Q: What does rev-vdW-DF2 give for the reaction MoCl3* → MoCl2* + Cl* on Si-terminated Mo3Si(110) (remark: this method missed its lab check; no saddle was found on the path)?
A: The ΔE_max of the proposed path vs. adsorbed reactant is 0.20 eV.

Task: estimate the scalar-relativistic MP2 result for an isolated neutral Sr–Sb atom pair (lowest electronic state found, relative to the separated-atom limit) (remark: not checked against measurements).
Answer: potential energy of interaction with the atoms 0.4 Å apart 5392.0 eV, potential energy of interaction with the atoms 0.45 Å apart 3828.2 eV, potential energy of interaction with the atoms 0.5 Å apart 2815.9 eV, potential energy of interaction with the atoms 0.6 Å apart 1634.4 eV, potential energy of interaction with the atoms 0.7 Å apart 984.2 eV and potential energy of interaction with the atoms 0.8 Å apart 594.7 eV

Task: estimate the r²SCAN+rVV10 result for the reaction MoOF4 → MoOF3* + F* at a full inhibitor layer of butanethiol (bound by BuSH → C4H9S* + ½ H2; 5.9 per nm²), less one molecule per cell, on clean (110) facet of Mo (1.54 nm² supercell) (remark: the inhibitors move aside, over an unknown barrier).
Answer: d_short(Mo-F) of the reacting pairs at the TS 2.20 Å, transition-state Mo-F distance of the reacting pairs, longer of the two 2.55 Å and distance between the two reacting molybdenum atoms at the transition state 2.53 Å

Q: What does PBEsol give for a 6-atom palladium cluster on the bare (001) face of β-Mo2N (lowest-energy structure found, unreacted with the surface) (remark: the same calculation in r2SCAN+rVV10 missed its lab check; rests on an intact structure that is metastable against reacting with the surface)?
A: The energy required to break up into separate 4- and 2-atom clusters on the surface is 0.69 eV.